Calculated properties

compound & space group & system & method & result \\
\hline
Cr₃Ge & Pm-3n, No. 223 & uniaxial ε_[110] = -3%, ε⊥ = 0 & PET-OMAD-S (machine-learned potential) & energy relative to the unstrained cell 14.28 meV/atom; uniaxial stress, positive in tension -13.69 GPa \\
W2Mo2SeTe7 & P3m1 & -1% biaxial strain in the (0001) plane & rev-vdW-DF2 & energy relative to the unstrained cell 2.600 meV/atom; mean in-plane stress, positive in tension -1.654 GPa \\
orthorhombic perovskite barium titanium oxide & - & biaxially strained by -1.5% in the (010) plane & MACE-MPA-0 (machine-learned potential) & energy relative to the unstrained cell 5.691 meV/atom; mean in-plane stress, positive in tension -4.695 GPa \\
GeSi₂O₆ & C2, No. 5 & -2% [001] uniaxial strain & rigid-ion Morse (force field) & energy relative to the unstrained cell 1.338 meV/atom; uniaxial stress, positive in tension -1.610 GPa \\
SnSi₂O₆ & C2, No. 5 & -1% [001] uniaxial strain & rigid-ion Morse (force field) & energy relative to the unstrained cell 0.255 meV/atom; uniaxial stress, positive in tension -0.560 GPa \\
Mg₆SeTe₅ & Cmmm, No. 65 & biaxially strained by +0.8% in the (001) plane & MACE-MPA-0 (machine-learned potential) & energy relative to the unstrained cell 0.731 meV/atom; mean in-plane stress, positive in tension 0.555 GPa \\
CaCdPb & P-62m & -1% uniaxial strain along [1-100] & MACE-MPA-0 (machine-learned potential) & energy relative to the unstrained cell 0.318 meV/atom; uniaxial stress, positive in tension -0.363 GPa \\
CuGaPCl & I212121 & +2% biaxial strain in the (100) plane & GGA-PBEsol & energy relative to the unstrained cell 2.112 meV/atom; mean in-plane stress, positive in tension 1.405 GPa \\
ordered Mg₀.₇₅Zn₀.₂₅Te & Cmmm, No. 65 & -1.5% [001] uniaxial strain & r²SCAN & energy relative to the unstrained cell 1.438 meV/atom; uniaxial stress, positive in tension -1.194 GPa \\
tungsten trisulphide & Pm-3m, No. 221 & biaxially strained by +4.5% in the (001) plane & GFN1-xTB (tight binding) & energy relative to the unstrained cell 75.10 meV/atom; mean in-plane stress, positive in tension 9.195 GPa \\
Cs2ZrI6 & Fm-3m & +1.6% biaxial strain in the (001) plane, other dimensions held & GGA-PBEsol & energy relative to the unstrained cell 1.492 meV/atom; mean in-plane stress, positive in tension 0.346 GPa \\
zinc-blende GaAs & F-43m & +2% biaxial strain in the (110) plane & PBE+D3 & energy relative to the unstrained cell 8.078 meV/atom; mean in-plane stress, positive in tension 2.552 GPa \\
tin(II) sulfide & - & free-standing 2D crystal, uniaxial Δa/a0 = +3.2% at fixed transverse dimensions, with a the shortest lattice vector & DFT-LDA & energy relative to the unstrained cell 5.272 meV/atom; uniaxial stress, positive in tension 1.313 N/m \\
Li₂SnMoO₆ & R-3, No. 148 & biaxially strained by -4.5% in the (0001) plane & PET-OMAD-S (machine-learned potential) & energy relative to the unstrained cell 29.64 meV/atom; mean in-plane stress, positive in tension -10.84 GPa \\
PbBe₂Ge₂ & P4/nmm, No. 129 & +3% [100] uniaxial strain & GGA-PBEsol & energy relative to the unstrained cell 2.223 meV/atom; uniaxial stress, positive in tension 1.122 GPa \\
Hf3Se5Te & - & sheet, +0.8% uniaxial strain along a shortest lattice vector & PET-OMAD-S (machine-learned potential) & energy relative to the unstrained cell 0.437 meV/atom; uniaxial stress, positive in tension 0.443 N/m \\
ordered Sc₀.₈Al₀.₂N & I4/mmm, No. 139 & +2% [100] uniaxial strain & SevenNet-l3i5+D3(BJ) (machine-learned potential) & energy relative to the unstrained cell 4.748 meV/atom; uniaxial stress, positive in tension 7.020 GPa \\
ordered Ta₀.₇₅Nb₀.₂₅S₁.₇₅Se₀.₂₅ & P3m1, No. 156 & biaxially strained by -1.5% in the (0001) plane & PBE+D3(BJ) & energy relative to the unstrained cell 6.918 meV/atom; mean in-plane stress, positive in tension -3.998 GPa \\
YCd2 & P6/mmm & +4.5% biaxial strain in the (11-20) plane & PET-MAD-S 1.6 (machine-learned potential) & energy relative to the unstrained cell 27.88 meV/atom; mean in-plane stress, positive in tension 3.732 GPa \\
In5AlP6 & Cm & +3% uniaxial strain along [001], other dimensions held & SevenNet-0 (machine-learned potential) & energy relative to the unstrained cell 6.220 meV/atom; uniaxial stress, positive in tension 2.548 GPa \\
NiAs-type palladium monoantimonide & - & under biaxial strain of +4.5% in the (10-10) plane, other dimensions fixed & MACE-MPA-0 (machine-learned potential) & energy relative to the unstrained cell 48.80 meV/atom; mean in-plane stress, positive in tension 7.351 GPa \\
La₃AgSiS₇ & P6₃, No. 173 & under biaxial strain of -1.5% in the (0001) plane, other dimensions fixed & SevenNet-l3i5 (machine-learned potential) & energy relative to the unstrained cell 4.447 meV/atom; mean in-plane stress, positive in tension -2.110 GPa \\
ordered Ge₀.₅Si₀.₅O₂ & Cmmm, No. 65 & uniaxial ε_[001] = +2%, ε⊥ = 0 & PET-OMat-S (machine-learned potential) & energy relative to the unstrained cell 6.158 meV/atom; uniaxial stress, positive in tension 10.77 GPa \\
Ge13Si & R3m & +1.5% biaxial strain in the (10-10) plane & r²SCAN & energy relative to the unstrained cell 5.145 meV/atom; mean in-plane stress, positive in tension 2.401 GPa \\